First-principles data

Crystal, Case, Functional, Remark, Result
otherwise H-saturated Si(001)(2×1) containing rebonded SB steps, "reaction AsH2* + H* → AsH* + H2(g) (elimination from an adsorbed fragment; the group's H leaves with the other site's H) at two neighbouring rebonded atoms at a step's foot (Si-AsH2 and Si-H), periodic surface cell, 4.73 nm²", HSE06-D3(BJ)//r²SCAN+rVV10, not checked against measurements; its electronic state is in doubt; the path's product lies well above the lowest, reaction energy ΔEr to the isolated products 2.10 eV; E_des (product) 0.07 eV
clean (0001) facet of Ru, "reaction [C4H10O3P]H* + Hf(NMe2)4 → [C4H10O3P]Hf(NMe2)3* + HNMe2 (Hf(NMe2)4 = tetrakis(dimethylamido)hafnium) at a full inhibitor layer of butylphosphonic acid (bound by BuPO3H2 → PC4H10O3* + ½ H2; 5.7 per nm²), less one molecule per cell,, simulation cell cross-section 1.57 nm²", optB88-vdW//r²SCAN+rVV10, "not checked against measurements; a chelated product may be lower; a product has no bond to the surface, and might desorb; the reference layer relaxed to a lower form; the separated products may be too high", overall energy change of reaction from isolated reactants to isolated products -0.27 eV
clean (110) facet of W, "reaction HfCp(NMe2)3 → C11H22HfN3* + H* (by C-H scission; HfCp(NMe2)3 = (cyclopentadienyl)tris(dimethylamido)hafnium) at a full inhibitor layer of pyridine (bound by pyridine → C5H4N* + ½ H2; 4.7 per nm²), simulation cell cross-section 1.48 nm²", rev-vdW-DF2//r²SCAN+rVV10, "not checked against measurements; a product has no bond to the surface, and might desorb", energy change of reaction from isolated reactants to adsorbed products 0.94 eV
clean (111) facet of Cu, "reaction C2H3O2* → C2H3O* + O* at a full inhibitor layer of acetic acid (bound by AcOH → C2H3O2* + ½ H2; 6.7 per nm²), simulation cell cross-section 1.48 nm²", RPBE//r²SCAN+rVV10, r2SCAN+rVV10 missed its lab check on layers' densities and losses; the products may lie far above their lowest places, "E_rxn, adsorbed final state 2.71 eV"